Simulation summary

We ran DFT-PBEsol on Ga2Al3PBi4 (R3m) and found that its formation energy is 0.03 eV per atom.

When TiFe2Pb (Fm-3m) is calculated with DFT (LDA), the formation energy is -0.03 eV per atom.

When K4AuI2Cl (P2/m) is calculated with MACE-MPA-0+D3(BJ) (machine-learned potential), the formation energy is -1.45 eV per atom.

When ordered CsAuZn0.5Hg0.5Te2 (C222) is calculated with rev-vdW-DF2, the formation energy is -0.55 eV per atom.

We ran r²SCAN+SOC on TaAlSn (Imma) and found that its formation energy is 0.06 eV per atom.

We ran DFT-r2SCAN on In4BiP3 (P-43m) and found that its formation energy is -0.23 eV per atom.

We ran rev-vdW-DF2 on K3LaBr6 (C2/m) and found that its formation energy is -2.14 eV per atom.

When Ag2TeF6 (P-31m) is calculated with DFT-r2SCAN (remark: doubtful: it relaxed to a cell whose proportions differ from the given one's by over 8%), the formation energy is -1.71 eV per atom.

We ran MACE-MPA-0 (machine-learned potential) on TaSi4C5 (P3m1) and found that its formation energy is -0.13 eV per atom.

We ran DFT-PBEsol on NbAuIn2 (P4/mmm) and found that its formation energy is -0.11 eV per atom.

When ordered Ga0.75Al0.25Sb0.5As0.5 (Fmm2) is calculated with DFT-r2SCAN, the formation energy is -0.33 eV per atom.

We ran DFT-PBEsol on ZrSi (zirconium monosilicide) (Pm-3m) and found that its formation energy is -0.43 eV per atom. Experimentally, ZrSi (FeB type, Pnma) has a formation enthalpy of -37 kcal/mol, or -0.802 eV/atom (298 K).

We ran PET-OMAD-S (machine-learned potential) on CaAg2Ga3 (P6/mmm) and found that its formation energy is -0.29 eV per atom.

We ran DFT-PBEsol on ordered Mg0.75Cd0.25S0.25Se0.25Te0.5 (Cm) and found that its formation energy is -0.90 eV per atom.

We ran DFT (LDA) on Ti3C2 (P-3m1) and found that its formation energy is -0.80 eV per atom.

When LiIr2 (Fd-3m) is calculated with DFT-HSE06, the formation energy is 0.19 eV per atom.